{"formula": "CsK2", "sg": "P63/mmc", "case": "(10-11) surface, ending in half a plane of K over 2 K", "xc": "r²SCAN", "change in distance of the outermost K atoms from the slab midplane on relaxation [angstrom]": -0.33}
{"formula": "Cu3Nb2O8", "sg": "P-1", "case": "(12-2) surface, ending in CuO3 over CuNb2O2", "xc": "r²SCAN", "change in distance of the outermost O atoms from the slab midplane on relaxation [angstrom]": 0.01, "change in distance of the outermost Cu atoms from the slab midplane on relaxation [angstrom]": -0.07}
{"formula": "Al₂SeS₂", "sg": "#109", "case": "(100)-oriented surface, terminated by Al over half a layer of S and Al₂Se₂S₂", "xc": "r2SCAN+rVV10", "change in distance of the outermost Al atoms from the slab midplane on relaxation [angstrom]": -1.56}
{"formula": "LiErSe₂", "sg": "#166", "case": "(101̄4)-oriented surface, terminated by LiErSe₂ over LiErSe₂", "xc": "r²SCAN", "change in distance of the outermost Se atoms from the slab midplane on relaxation [angstrom]": 0.06, "change in distance of the outermost Li atoms from the slab midplane on relaxation [angstrom]": -0.16, "change in distance of the outermost Er atoms from the slab midplane on relaxation [angstrom]": -0.17}
{"formula": "Ag2Zn2F7", "sg": "Fd-3m", "case": "(110) surface, ending in half a plane of F over half a plane of AgZn, half a plane of F and AgZnF3", "xc": "r²SCAN", "change in distance of the outermost F atoms from the slab midplane on relaxation [angstrom]": -0.20}
{"formula": "Sr4Nb2O9", "sg": "P63/m", "case": "(10-10) surface, ending in 2 Sr (out of Sr2Nb2) over 2 O, O, O, 2 Nb (out of Sr2Nb2) and 2 O", "xc": "r²SCAN", "change in distance of the outermost Sr atoms from the slab midplane on relaxation [angstrom]": -0.18}
{"formula": "La₂Y₃Si₄", "sg": "#14", "case": "(100)-oriented surface, terminated by Si over La", "xc": "r²SCAN", "change in distance of the outermost Si atoms from the slab midplane on relaxation [angstrom]": -0.26}
{"formula": "Fe₅Ga₂B₂", "sg": "#64", "case": "(110)-oriented surface, terminated by half a layer of Fe over Fe and B", "xc": "r²SCAN", "change in distance of the outermost Fe atoms from the slab midplane on relaxation [angstrom]": 0.02}